Relaxed structures from a DFT study of interstitial H in amorphous SnO2

They can include metastable forms and reference structures, such as a clean host or a free molecule. Learned potentials proposed many of the starting structures, and made any amorphous part.

A periodic cell (HO104Sn52, charge +1), relaxed in HSE06:
157
Lattice="12.6216 0 0 0 12.6216 0 0 0 12.6216" pbc="T T T"
O 3.411 2.01 0.083
O 11.251 3.697 0.179
O 8.719 11.632 0.479
Sn 11.788 5.696 0.558
O 12.452 7.629 0.652
O 9.553 8.471 0.723
O 1.084 4.998 0.795
O 7.326 7.381 0.872
Sn 12.116 2.155 1.073
O 5.37 2.711 1.209
O 11.202 10.632 1.203
O 2.977 11.554 1.181
O 7.688 1.22 1.388
Sn 4.785 10.568 1.534
O 10.857 0.829 1.576
Sn 5.549 6.903 1.638
Sn 0.143 9.469 1.668
O 6.792 10.205 1.729
O 1.272 2.234 1.833
O 9.026 3.83 1.849
O 4.402 8.531 1.845
Sn 3.948 1.442 1.906
Sn 7.151 3.192 1.902
O 5.458 12.474 1.886
O 6.203 5.115 2.232
Sn 8.132 8.681 2.2
Sn 7.525 12.024 2.329
O 11.175 5.852 2.498
O 0.449 11.444 2.479
O 1.944 9.391 2.556
O 3.944 6.183 2.725
O 9.27 10.082 2.948
Sn 11.122 12.039 2.879
O 3.453 3.307 2.964
Sn 1.455 3.765 3.016
O 11.827 3.31 3.1
O 11.848 8.41 3.101
Sn 3.03 7.891 3.25
Sn 2.274 11.424 3.267
O 3.004 0.631 3.406
O 1.327 5.643 3.391
O 6.541 8.007 3.394
Sn 10.037 4.509 3.464
O 4.197 10.524 3.537
O 9.134 12.512 3.529
Sn 4.875 4.544 3.685
O 9.101 7.553 3.695
O 6.444 3.131 3.866
Sn 12.442 6.698 4.059
Sn 10.366 9.086 4.309
O 6.905 11.173 4.36
O 11.867 0.621 4.473
O 11.452 10.761 4.508
O 8.38 5.011 4.572
O 1.502 7.791 4.596
O 9.732 2.927 4.708
Sn 5.553 9.627 4.812
Sn 7.613 6.864 4.885
O 4.025 8.219 4.93
Sn 11.702 2.506 5.008
O 1.051 3.211 5.029
O 5.937 5.785 5.033
O 11.266 5.329 5.123
O 1.619 11.616 5.219
O 3.7 4.748 5.346
Sn 8.476 12.103 5.41
Sn 7.745 3.201 5.594
O 11.507 7.866 5.552
O 7.621 1.268 5.655
O 9.144 9.952 5.674
O 4.569 12.571 5.861
O 6.761 8.352 5.998
Sn 12.184 11.839 6.038
Sn 2.474 7.58 6.341
Sn 2.702 0.263 6.42
O 8.908 7.104 6.498
O 10.203 12.395 6.536
Sn 2.223 4.037 6.554
O 1.454 5.917 6.636
O 0.678 0.763 6.782
O 6.04 3.562 6.817
Sn 5.077 5.395 6.787
Sn 10.787 6.488 6.809
O 5.157 10.022 6.8
O 3.173 2.171 6.974
O 11.257 2.643 6.957
O 2.163 9.227 7.187
O 7.635 11.752 7.256
Sn 5.628 11.928 7.347
O 4.164 7.145 7.357
Sn 8.907 9.012 7.353
O 8.537 4.37 7.462
O 12.472 10.768 7.819
Sn 5.711 8.318 7.883
O 3.757 4.474 7.984
O 6.465 6.315 7.951
O 1.032 3.578 8.066
O 10.549 8.118 8.136
O 2.908 11.854 8.09
Sn 12.609 1.896 8.264
Sn 4.76 2.784 8.323
O 11.219 5.274 8.268
O 8.819 1.79 8.409
Sn 9.313 12.539 8.444
O 5.528 0.974 8.531
Sn 9.958 3.375 8.485
O 9.705 10.512 8.526
O 7.396 9.196 8.553
Sn 1.749 10.349 8.693
O 11.242 0.517 9.032
Sn 7.479 5.089 9.198
O 5.502 11.195 9.236
Sn 11.315 9.642 9.283
Sn 0.214 4.785 9.514
O 0.469 8.746 9.495
O 11.608 3.135 9.638
O 1.115 1.099 9.666
O 5.977 3.888 9.742
O 1.842 5.829 9.8
O 5.455 8.543 9.885
O 9.039 4.189 10.128
O 8.23 12.096 10.135
O 4.008 2.257 10.204
O 2.878 9.627 10.242
Sn 7.033 10.364 10.25
O 7.772 6.657 10.35
Sn 5.101 0.201 10.41
O 0.985 11.252 10.437
Sn 12.237 0.022 10.674
O 10.875 11.238 10.87
O 1.339 3.555 11.021
O 10.987 8.706 11.094
O 3.269 12.534 11.092
Sn 2.214 1.785 11.177
O 12.318 6.03 11.186
Sn 4.023 8.269 11.188
O 6.305 1.522 11.314
O 8.339 9.322 11.285
Sn 0.393 8.006 11.362
O 9.393 1.835 11.733
Sn 2.154 5.246 11.726
O 6.273 11.642 11.675
Sn 5.337 3.215 11.754
O 2.354 7.33 11.846
O 4.077 4.739 11.933
Sn 8.648 7.334 11.917
Sn 2.482 10.88 11.873
Sn 7.956 0.513 11.991
H 4.684 5.916 12.046
Sn 9.252 3.766 12.148
O 0.39 1.04 12.177
O 5.046 6.888 12.266
O 4.284 9.918 12.286
Sn 9.96 10.194 12.335
O 7.234 3.864 12.493
O 9.783 5.754 12.451
O 1.012 9.688 12.48

A periodic cell (HO104Sn52, charge +1), relaxed in r2SCAN:
157
Lattice="12.6216 0 0 0 12.6216 0 0 0 12.6216" pbc="T T T"
O 3.446 1.96 0.122
O 11.252 3.725 0.166
O 8.742 11.641 0.484
Sn 11.756 5.711 0.582
O 12.404 7.646 0.657
O 9.458 8.429 0.738
O 1.063 4.988 0.918
O 7.22 7.23 0.909
Sn 12.101 2.181 1.1
Sn 5.293 6.517 1.147
O 2.996 11.586 1.164
O 5.411 2.632 1.28
O 11.165 10.591 1.266
O 7.734 1.204 1.447
O 10.842 0.812 1.52
Sn 4.8 10.495 1.466
O 6.784 10.158 1.648
O 4.501 8.377 1.713
Sn 0.157 9.461 1.671
O 1.28 2.186 1.844
O 9.046 3.84 1.866
O 5.481 12.411 1.869
Sn 3.984 1.37 1.953
Sn 7.175 3.17 1.968
O 6.195 5.08 2.226
Sn 8.006 8.586 2.203
Sn 7.573 11.94 2.334
O 2.014 9.374 2.442
O 11.188 5.869 2.523
O 0.469 11.44 2.455
O 3.856 6.078 2.603
O 9.13 10.045 2.936
Sn 11.143 12.063 2.871
O 3.461 3.254 2.994
Sn 1.477 3.785 2.954
O 11.823 3.309 3.074
O 11.839 8.416 3.098
Sn 3.142 7.887 3.171
Sn 2.293 11.382 3.249
O 3.028 0.583 3.481
Sn 10.037 4.536 3.501
O 1.367 5.614 3.533
O 4.199 10.418 3.466
O 9.174 12.509 3.541
O 6.574 8.17 3.591
Sn 4.867 4.544 3.679
O 9.111 7.482 3.67
O 6.446 3.128 3.928
Sn 12.469 6.719 4.078
Sn 10.319 9.083 4.265
O 6.899 11.228 4.34
O 11.907 0.627 4.455
O 1.542 7.865 4.503
O 11.435 10.753 4.477
O 8.365 4.999 4.596
O 9.74 2.913 4.72
Sn 5.614 9.625 4.752
Sn 7.623 6.866 4.915
O 4.082 8.173 4.905
Sn 11.722 2.518 5.008
O 1.062 3.186 5.026
O 5.921 5.815 5.029
O 11.277 5.325 5.145
O 1.614 11.576 5.213
O 3.677 4.782 5.335
Sn 8.473 12.101 5.413
O 11.525 7.9 5.553
O 7.614 1.26 5.704
Sn 7.762 3.2 5.653
O 9.157 9.981 5.683
O 4.595 12.618 5.827
Sn 12.197 11.827 6.011
O 6.869 8.412 6.088
Sn 2.473 7.596 6.259
Sn 2.707 0.291 6.361
Sn 2.187 4.07 6.533
O 8.944 7.095 6.501
O 10.219 12.423 6.521
O 1.391 5.961 6.614
O 5.114 10.046 6.735
O 0.687 0.762 6.784
Sn 5.058 5.39 6.781
Sn 10.84 6.518 6.838
O 6.035 3.563 6.882
O 3.153 2.193 6.985
O 11.295 2.69 6.97
O 2.147 9.243 7.127
O 4.128 7.146 7.328
Sn 8.847 9.01 7.347
O 7.608 11.748 7.285
Sn 5.573 11.941 7.365
O 8.551 4.417 7.456
Sn 5.681 8.343 7.754
O 12.44 10.771 7.809
O 6.466 6.329 7.907
O 3.713 4.511 7.989
O 2.955 11.844 8.035
O 1.08 3.62 8.129
O 10.516 8.154 8.156
Sn 0.02 1.925 8.27
O 11.268 5.307 8.321
Sn 9.343 0.006 8.399
O 8.843 1.887 8.361
Sn 4.705 2.811 8.377
Sn 10.011 3.467 8.503
O 5.475 0.976 8.587
O 7.348 9.163 8.615
Sn 1.736 10.354 8.645
O 9.609 10.541 8.587
O 11.261 0.535 9.02
Sn 7.438 5.082 9.177
Sn 11.281 9.674 9.297
O 5.536 11.14 9.263
O 0.446 8.741 9.479
Sn 0.295 4.797 9.617
O 1.128 1.13 9.689
O 11.641 3.151 9.686
O 5.919 3.935 9.79
O 5.342 8.239 9.76
O 1.937 5.873 9.96
O 9.029 4.269 10.136
H 6.055 7.617 10.09
O 8.301 12.278 10.13
O 2.878 9.607 10.185
Sn 7.259 10.546 10.159
O 3.964 2.367 10.271
O 7.588 6.71 10.342
O 0.983 11.266 10.388
Sn 5.13 0.186 10.463
Sn 12.226 0.041 10.687
O 10.867 11.245 10.899
O 3.265 12.543 11.043
O 1.365 3.602 11.139
O 10.969 8.712 11.112
Sn 2.207 1.797 11.233
O 12.286 6.032 11.207
Sn 3.901 8.242 11.202
O 8.326 9.337 11.281
O 6.291 1.566 11.351
Sn 0.359 8.004 11.361
O 9.413 1.877 11.734
O 6.366 11.667 11.67
Sn 5.29 3.246 11.85
Sn 2.253 5.261 11.901
O 5.186 6.975 11.881
Sn 8.518 7.312 11.947
Sn 2.453 10.909 11.853
Sn 7.965 0.579 12.062
O 2.289 7.362 12.052
O 0.405 1.028 12.208
Sn 9.235 3.801 12.166
O 4.264 9.958 12.205
O 9.741 5.782 12.446
O 0.954 9.733 12.444
Sn 9.953 10.155 12.375
O 7.217 3.887 12.536
O 4.097 4.744 12.484

A periodic cell (HO104Sn52, charge +1), relaxed in HSE06:
157
Lattice="12.6216 0 0 0 12.6216 0 0 0 12.6216" pbc="T T T"
O 3.428 1.928 0.118
O 11.226 3.735 0.183
O 8.743 11.65 0.477
Sn 11.76 5.721 0.56
O 12.389 7.662 0.651
O 9.438 8.455 0.73
O 1.044 5.034 0.836
O 7.224 7.265 0.934
Sn 12.093 2.194 1.08
Sn 5.308 6.578 1.193
O 2.995 11.546 1.162
O 5.401 2.641 1.257
O 11.179 10.598 1.26
O 7.714 1.206 1.445
Sn 4.802 10.507 1.478
O 10.873 0.822 1.558
O 4.496 8.41 1.742
Sn 0.163 9.467 1.672
O 6.791 10.18 1.675
O 1.255 2.229 1.828
Sn 3.996 1.375 1.931
Sn 7.16 3.18 1.947
O 9.022 3.85 1.878
O 5.479 12.417 1.86
O 6.164 5.082 2.202
Sn 8.021 8.614 2.222
Sn 7.568 11.961 2.332
O 11.175 5.858 2.504
O 1.996 9.38 2.497
O 0.469 11.429 2.48
O 3.871 6.116 2.626
O 9.168 10.04 2.945
Sn 11.152 12.057 2.883
O 3.462 3.258 2.993
Sn 1.471 3.726 3.039
O 11.811 3.303 3.111
O 11.854 8.418 3.103
Sn 3.143 7.909 3.19
Sn 2.298 11.393 3.252
O 3.025 0.591 3.426
Sn 10.035 4.533 3.495
O 1.32 5.574 3.475
O 4.21 10.447 3.473
O 9.173 12.489 3.535
O 6.585 8.191 3.6
Sn 4.861 4.549 3.67
O 9.104 7.502 3.683
O 6.448 3.153 3.904
Sn 12.46 6.702 4.05
Sn 10.335 9.082 4.275
O 6.908 11.23 4.346
O 11.889 0.623 4.481
O 1.559 7.788 4.505
O 11.437 10.758 4.494
O 8.369 5.009 4.599
O 9.734 2.938 4.736
Sn 5.618 9.634 4.756
Sn 7.624 6.871 4.915
O 4.071 8.217 4.91
Sn 11.699 2.509 5.018
O 5.923 5.819 5.019
O 1.057 3.169 5.057
O 11.267 5.346 5.13
O 1.624 11.606 5.215
O 3.699 4.738 5.339
Sn 8.478 12.107 5.41
O 11.531 7.889 5.54
Sn 7.754 3.205 5.629
O 7.638 1.271 5.673
O 9.162 9.974 5.688
O 4.574 12.606 5.876
Sn 12.201 11.827 6.022
O 6.869 8.399 6.088
Sn 2.481 7.579 6.265
Sn 2.697 0.269 6.423
O 8.944 7.101 6.5
O 10.217 12.403 6.528
Sn 2.209 4.052 6.558
O 1.443 5.933 6.614
O 5.149 10.04 6.743
O 0.682 0.745 6.813
Sn 5.076 5.371 6.769
Sn 10.831 6.526 6.818
O 6.041 3.549 6.863
O 3.152 2.175 7.014
O 11.297 2.681 6.971
O 2.115 9.191 7.163
O 4.158 7.134 7.285
Sn 8.847 9.011 7.346
O 7.62 11.77 7.277
Sn 5.601 11.933 7.37
O 8.536 4.407 7.469
Sn 5.693 8.325 7.751
O 12.433 10.765 7.818
O 6.467 6.309 7.912
O 3.743 4.494 7.981
O 1.064 3.617 8.12
O 10.517 8.167 8.139
O 2.921 11.802 8.06
Sn 0.015 1.928 8.278
O 11.262 5.312 8.286
Sn 9.365 0.008 8.399
O 8.871 1.878 8.357
Sn 4.722 2.801 8.379
Sn 10.003 3.471 8.49
O 5.46 0.96 8.591
O 7.349 9.157 8.613
O 9.599 10.54 8.596
Sn 1.718 10.324 8.664
O 11.27 0.538 9.034
Sn 7.443 5.082 9.183
Sn 11.267 9.671 9.302
O 5.573 11.143 9.26
O 0.433 8.765 9.504
Sn 0.268 4.801 9.603
O 1.127 1.13 9.69
O 11.628 3.167 9.662
O 5.315 8.175 9.744
O 5.942 3.913 9.773
O 1.902 5.852 9.932
O 9.029 4.267 10.131
H 6.038 7.579 10.087
Sn 7.3 10.564 10.142
O 8.325 12.29 10.125
O 2.888 9.61 10.195
O 3.971 2.366 10.266
O 7.576 6.692 10.373
O 1.004 11.269 10.411
Sn 5.138 0.174 10.463
Sn 12.246 0.029 10.683
O 10.884 11.246 10.899
O 3.284 12.537 11.046
O 1.358 3.589 11.107
O 10.972 8.733 11.114
Sn 2.212 1.804 11.219
O 12.25 6.06 11.174
Sn 3.908 8.25 11.209
O 8.336 9.346 11.269
O 6.278 1.558 11.357
Sn 0.353 8.01 11.369
O 6.395 11.674 11.644
O 9.386 1.896 11.76
Sn 5.288 3.248 11.825
Sn 2.241 5.253 11.856
O 5.163 6.988 11.933
Sn 2.474 10.902 11.854
Sn 8.504 7.325 11.961
O 2.285 7.357 11.985
Sn 7.959 0.585 12.061
O 0.382 1.055 12.187
Sn 9.222 3.818 12.162
O 4.282 9.955 12.214
O 4.075 4.719 12.392
O 9.726 5.793 12.441
Sn 9.96 10.168 12.375
O 7.213 3.879 12.528
O 0.988 9.72 12.461

A periodic cell (HO104Sn52, charge +1), relaxed in r2SCAN:
157
Lattice="12.6216 0 0 0 12.6216 0 0 0 12.6216" pbc="T T T"
O 7.23 3.815 0.024
O 3.548 1.948 0.063
O 11.273 3.681 0.163
O 8.709 11.628 0.49
Sn 11.754 5.685 0.574
O 12.433 7.617 0.64
O 9.481 8.415 0.747
O 7.205 7.219 0.824
O 1.073 4.985 0.924
Sn 12.146 2.146 1.096
Sn 5.278 6.469 1.068
O 2.988 11.613 1.158
O 11.132 10.567 1.256
O 7.702 1.175 1.432
O 5.401 2.599 1.41
O 10.87 0.786 1.487
Sn 4.791 10.485 1.46
Sn 0.133 9.438 1.641
O 6.766 10.141 1.635
O 4.527 8.331 1.657
O 1.356 2.187 1.791
O 9.075 3.799 1.914
O 5.441 12.393 1.927
Sn 3.93 1.337 1.984
Sn 7.201 3.129 2.041
O 6.191 5.075 2.226
Sn 7.98 8.548 2.172
Sn 7.554 11.921 2.333
O 2.013 9.341 2.385
O 0.452 11.405 2.424
O 11.223 5.845 2.527
O 3.853 6.07 2.587
Sn 11.126 12.031 2.843
Sn 1.465 3.793 2.925
O 9.089 10.012 2.924
O 3.445 3.239 3.044
O 11.866 3.269 3.042
O 11.836 8.401 3.082
Sn 3.183 7.898 3.155
Sn 2.268 11.32 3.22
O 2.978 0.532 3.518
Sn 10.062 4.542 3.524
O 4.176 10.321 3.457
O 9.168 12.491 3.52
O 1.385 5.599 3.575
O 6.577 8.143 3.592
Sn 4.855 4.565 3.686
O 9.099 7.438 3.652
O 6.436 3.146 3.977
Sn 12.495 6.732 4.083
Sn 10.293 9.052 4.238
O 6.89 11.216 4.346
O 11.899 0.588 4.42
O 1.572 7.882 4.491
O 11.404 10.727 4.453
O 8.385 4.985 4.631
O 9.759 2.901 4.708
Sn 5.637 9.582 4.785
Sn 7.622 6.855 4.933
O 4.111 8.112 4.915
Sn 11.72 2.469 4.991
O 1.031 3.191 5.003
O 11.301 5.318 5.146
O 5.942 5.765 5.081
O 1.575 11.492 5.174
O 3.668 4.827 5.362
Sn 8.487 12.097 5.401
O 11.516 7.889 5.536
O 7.612 1.267 5.665
Sn 7.758 3.203 5.671
O 9.131 9.938 5.66
O 4.594 0.038 5.805
Sn 12.153 11.789 6.001
O 6.819 8.343 6.118
Sn 2.671 0.231 6.243
Sn 2.509 7.625 6.256
Sn 2.109 4.136 6.47
O 8.952 7.067 6.523
O 10.21 12.416 6.518
O 1.36 6.022 6.618
O 0.659 0.743 6.712
O 5.132 10.053 6.737
O 3.047 2.179 6.813
Sn 5.047 5.412 6.836
Sn 10.865 6.501 6.844
O 11.281 2.67 6.958
O 6.014 3.571 6.973
O 2.194 9.273 7.121
O 7.628 11.763 7.247
Sn 5.608 11.954 7.31
O 4.13 7.168 7.411
Sn 8.905 8.993 7.356
O 8.559 4.389 7.489
O 12.465 10.757 7.789
Sn 5.705 8.372 7.878
O 3.677 4.471 7.988
O 6.431 6.331 8.006
O 2.911 11.906 7.987
Sn 4.502 2.669 8.135
O 1.074 3.606 8.091
O 10.576 8.131 8.144
Sn 0.021 1.892 8.225
O 11.255 5.269 8.33
O 8.823 1.818 8.374
Sn 9.295 12.547 8.444
O 5.541 1.039 8.481
Sn 10.004 3.383 8.527
O 7.399 9.274 8.546
O 9.715 10.529 8.514
Sn 1.751 10.386 8.629
O 11.246 0.525 9.005
Sn 7.579 5.196 9.19
O 5.472 11.282 9.22
Sn 11.316 9.661 9.301
O 0.462 8.719 9.469
Sn 0.294 4.771 9.603
O 1.132 1.135 9.656
O 11.659 3.114 9.681
O 5.446 8.723 9.838
O 1.947 5.835 9.932
O 8.07 6.834 10.137
O 8.195 12.122 10.134
O 4.01 2.342 10.15
O 8.983 4.133 10.169
O 5.902 4.482 10.223
O 2.83 9.623 10.195
Sn 6.969 10.376 10.254
Sn 5.111 0.296 10.391
O 0.958 11.274 10.368
H 5.479 5.324 10.513
Sn 12.214 0.054 10.675
O 10.856 11.257 10.898
O 3.252 12.555 11.017
O 1.405 3.59 11.141
Sn 3.995 8.271 11.113
O 10.963 8.707 11.113
Sn 2.236 1.79 11.188
O 12.325 6.008 11.211
O 6.328 1.65 11.265
Sn 0.393 7.999 11.35
O 8.264 9.349 11.336
O 9.405 1.814 11.738
O 5.183 6.852 11.739
O 6.233 11.723 11.692
Sn 2.443 10.91 11.833
Sn 2.248 5.283 11.893
Sn 8.598 7.324 11.921
Sn 7.932 0.52 12.011
Sn 5.281 3.19 12.034
O 2.35 7.378 11.983
O 0.449 1.02 12.185
Sn 9.24 3.733 12.218
O 4.233 9.943 12.221
O 0.935 9.74 12.426
Sn 9.917 10.166 12.351
O 9.747 5.727 12.474
O 4.073 4.724 12.566

A periodic cell (HO104Sn52, charge +1), relaxed in HSE06:
157
Lattice="12.6216 0 0 0 12.6216 0 0 0 12.6216" pbc="T T T"
O 3.517 1.93 0.076
O 11.241 3.694 0.178
O 8.708 11.633 0.484
Sn 11.758 5.696 0.555
O 12.422 7.631 0.643
O 9.47 8.444 0.744
O 1.055 5.014 0.854
O 7.229 7.248 0.888
Sn 12.13 2.166 1.077
Sn 5.303 6.547 1.129
O 2.988 11.585 1.174
O 11.155 10.583 1.251
O 7.685 1.178 1.429
O 5.386 2.599 1.396
O 10.897 0.799 1.534
Sn 4.792 10.493 1.491
O 4.524 8.374 1.729
Sn 0.143 9.447 1.656
O 6.776 10.166 1.671
O 1.314 2.225 1.788
O 9.042 3.819 1.907
O 5.444 12.4 1.912
Sn 3.943 1.323 1.967
Sn 7.185 3.138 2.003
O 6.154 5.068 2.192
Sn 8.009 8.59 2.203
Sn 7.554 11.945 2.336
O 11.203 5.842 2.509
O 2 9.349 2.454
O 0.456 11.396 2.466
O 3.863 6.098 2.597
O 9.142 10.022 2.938
Sn 11.141 12.032 2.864
O 3.441 3.247 3.029
Sn 1.456 3.751 2.992
O 11.849 3.277 3.08
O 11.849 8.406 3.094
Sn 3.162 7.898 3.181
Sn 2.278 11.338 3.245
O 2.977 0.551 3.473
Sn 10.056 4.54 3.51
O 1.342 5.585 3.505
O 4.193 10.383 3.484
O 9.172 12.483 3.519
O 6.597 8.177 3.605
Sn 4.848 4.559 3.667
O 9.101 7.471 3.674
O 6.447 3.166 3.936
Sn 12.479 6.717 4.063
Sn 10.317 9.062 4.259
O 6.906 11.226 4.353
O 11.884 0.598 4.456
O 1.573 7.815 4.511
O 11.415 10.741 4.482
O 8.386 5.003 4.627
O 9.754 2.931 4.718
Sn 5.638 9.596 4.789
Sn 7.625 6.871 4.932
O 4.09 8.158 4.917
Sn 11.706 2.478 5.002
O 1.033 3.192 5.033
O 5.939 5.785 5.04
O 11.289 5.339 5.132
O 1.595 11.538 5.197
O 3.694 4.776 5.359
Sn 8.499 12.11 5.4
O 11.52 7.88 5.534
O 7.641 1.281 5.646
Sn 7.75 3.211 5.627
O 9.14 9.938 5.668
O 4.571 0.035 5.864
Sn 12.162 11.802 6.024
O 6.812 8.338 6.117
Sn 2.668 0.223 6.343
Sn 2.515 7.614 6.271
Sn 2.152 4.106 6.506
O 8.949 7.082 6.525
O 10.212 12.402 6.531
O 1.432 5.986 6.626
O 5.168 10.06 6.74
O 0.663 0.739 6.754
Sn 5.075 5.406 6.796
Sn 10.848 6.508 6.829
O 3.078 2.174 6.886
O 6.029 3.564 6.899
O 11.283 2.662 6.962
O 2.176 9.229 7.169
O 7.645 11.782 7.242
Sn 5.643 11.955 7.314
O 4.164 7.159 7.366
Sn 8.913 9.005 7.356
O 8.563 4.387 7.495
O 12.465 10.757 7.807
Sn 5.714 8.365 7.873
O 3.74 4.474 7.989
O 6.433 6.32 7.998
O 2.884 11.868 8.043
O 1.065 3.603 8.089
O 10.572 8.139 8.138
Sn 0.016 1.901 8.244
Sn 4.576 2.69 8.17
O 11.259 5.281 8.298
O 8.845 1.808 8.39
O 5.547 1.029 8.5
Sn 9.996 3.381 8.515
O 7.408 9.258 8.547
O 9.718 10.53 8.522
Sn 9.315 12.547 8.451
Sn 1.735 10.354 8.664
O 11.252 0.533 9.025
Sn 7.597 5.2 9.173
O 5.502 11.279 9.211
Sn 11.307 9.655 9.309
O 0.457 8.742 9.498
Sn 0.271 4.782 9.585
O 1.125 1.129 9.663
O 11.646 3.136 9.66
O 5.433 8.711 9.822
O 1.925 5.806 9.903
O 5.918 4.268 9.969
H 5.258 4.976 10.001
O 8.212 12.121 10.133
O 4.002 2.319 10.159
O 8.994 4.147 10.159
O 7.998 6.796 10.207
O 2.84 9.631 10.223
Sn 6.997 10.379 10.242
Sn 5.103 0.269 10.391
O 0.975 11.271 10.407
Sn 12.231 0.039 10.674
O 10.864 11.262 10.902
O 3.26 12.551 11.043
O 1.39 3.576 11.113
Sn 4.009 8.286 11.131
O 10.978 8.733 11.12
Sn 2.229 1.791 11.182
O 12.302 6.037 11.184
O 6.292 1.611 11.3
O 8.278 9.35 11.328
Sn 0.395 8.009 11.367
O 6.25 11.705 11.664
O 9.363 1.836 11.76
Sn 2.231 5.271 11.849
O 5.186 6.924 11.84
O 2.347 7.365 11.92
Sn 2.462 10.904 11.855
Sn 7.926 0.515 12.007
Sn 5.245 3.154 12.031
Sn 8.572 7.334 11.955
O 0.42 1.045 12.171
Sn 9.218 3.755 12.204
O 4.242 9.94 12.254
O 4.069 4.705 12.402
Sn 9.929 10.177 12.354
O 9.736 5.741 12.469
O 0.973 9.724 12.459
O 7.2 3.812 12.606

A periodic cell (HO104Sn52, charge -1), relaxed in r2SCAN:
157
Lattice="12.6216 0 0 0 12.6216 0 0 0 12.6216" pbc="T T T"
O 3.481 1.38 0.083
O 11.323 3.75 0.142
Sn 11.822 5.764 0.501
O 12.349 7.751 0.541
O 8.598 11.597 0.534
O 9.478 8.472 0.732
O 1.145 5.151 0.841
O 7.153 7.381 0.947
Sn 12.167 2.191 1.072
O 5.402 2.623 1.181
Sn 5.314 6.628 1.255
O 11.125 10.613 1.261
O 3.049 11.482 1.258
O 7.737 1.221 1.395
O 10.86 0.891 1.564
Sn 0.133 9.492 1.627
Sn 4.826 10.459 1.564
O 1.397 2.359 1.674
O 6.785 10.171 1.721
O 9.07 3.836 1.801
Sn 7.176 3.152 1.904
O 4.494 8.391 1.871
Sn 4.008 1.398 1.968
O 5.475 12.413 1.982
O 6.202 5.081 2.182
Sn 8.048 8.653 2.247
Sn 7.523 12.013 2.346
O 1.976 9.297 2.438
O 0.485 11.44 2.431
O 11.253 5.877 2.466
O 3.882 6.057 2.645
Sn 11.117 12.06 2.829
Sn 1.523 3.863 2.928
O 3.499 3.266 3.007
O 11.939 3.337 3.021
O 9.188 10.068 2.981
O 11.865 8.421 3.084
Sn 3.054 7.81 3.246
Sn 2.298 11.357 3.27
Sn 10.073 4.544 3.413
O 2.986 0.596 3.465
O 1.425 5.73 3.463
O 9.159 12.53 3.518
O 9.138 7.489 3.639
O 6.603 8.175 3.615
O 4.186 10.418 3.555
Sn 4.926 4.532 3.7
O 6.485 3.109 3.874
Sn 12.47 6.732 4.083
Sn 10.353 9.071 4.288
O 11.931 0.653 4.402
O 11.43 10.772 4.425
O 6.915 11.196 4.372
O 8.393 5.01 4.471
O 9.804 2.899 4.587
O 1.496 7.911 4.63
Sn 5.612 9.582 4.822
Sn 7.644 6.865 4.895
O 4.064 8.114 4.939
Sn 11.768 2.553 4.977
O 1.107 3.246 4.986
O 5.968 5.788 5.033
O 11.314 5.276 5.097
O 1.637 11.555 5.196
O 3.717 4.784 5.348
Sn 8.505 12.083 5.405
O 11.489 7.831 5.546
Sn 7.863 3.193 5.611
O 7.66 1.253 5.668
O 9.174 9.939 5.701
O 4.627 12.589 5.812
Sn 12.188 11.861 5.94
O 6.825 8.347 6.131
Sn 2.735 0.305 6.294
Sn 2.49 7.576 6.346
O 8.936 7.089 6.453
O 10.222 12.403 6.514
Sn 2.245 4.034 6.558
O 1.435 5.916 6.636
O 0.711 0.766 6.735
O 6.078 3.556 6.812
Sn 5.115 5.382 6.805
Sn 10.774 6.417 6.828
O 5.168 10.045 6.779
O 3.219 2.185 6.915
O 11.31 2.622 6.935
O 8.735 4.271 7.178
O 2.535 9.218 7.296
O 7.65 11.71 7.266
O 4.147 7.092 7.384
Sn 8.866 8.989 7.381
O 12.554 10.541 7.43
Sn 5.631 11.95 7.353
Sn 5.667 8.33 7.882
O 3.774 4.455 8.005
O 6.428 6.344 7.989
O 2.895 11.935 8.014
O 1.108 3.538 8.124
O 10.556 8.111 8.094
Sn 0.017 1.856 8.266
Sn 4.831 2.793 8.328
O 11.312 5.225 8.279
O 5.569 0.982 8.55
O 8.811 1.779 8.457
Sn 9.974 3.372 8.47
Sn 9.291 12.519 8.464
O 7.384 9.162 8.638
Sn 1.768 10.405 8.593
O 9.761 10.519 8.57
H 8.894 6.378 8.861
O 11.246 0.465 8.955
Sn 11.496 9.667 9.05
O 5.412 11.21 9.233
Sn 7.574 5.34 9.332
O 0.514 8.504 9.285
Sn 0.296 4.746 9.6
O 1.071 1.056 9.749
O 11.632 3.091 9.651
O 6.038 3.949 9.735
O 1.999 5.752 9.867
O 5.364 8.596 9.871
O 0.32 11.003 9.97
O 9.046 4.142 10.137
O 8.084 12.086 10.117
O 4.021 2.198 10.236
O 2.725 9.709 10.28
Sn 6.907 10.347 10.297
Sn 5.022 0.225 10.463
Sn 12.111 0.039 10.714
O 3.06 12.388 10.837
O 7.195 6.394 10.961
O 11.063 9.028 10.99
O 12.276 6.083 11.111
Sn 3.886 8.227 11.104
O 1.333 3.574 11.16
Sn 0.334 8.097 11.245
O 10.469 11.789 11.247
O 6.372 1.506 11.288
Sn 2.201 1.786 11.277
O 8.269 9.291 11.293
O 9.476 1.853 11.75
Sn 5.488 3.275 11.688
O 6.112 11.599 11.726
Sn 2.346 5.297 11.806
O 2.18 7.446 11.864
Sn 8.047 0.517 11.975
O 4.616 6.654 12.049
Sn 8.486 7.321 12.022
Sn 2.564 10.878 11.994
Sn 9.307 3.787 12.149
O 0.419 0.962 12.233
O 3.903 4.231 12.339
O 4.257 9.799 12.316
Sn 9.911 10.224 12.323
O 9.786 5.806 12.432
O 0.884 9.923 12.383
O 7.29 3.853 12.518
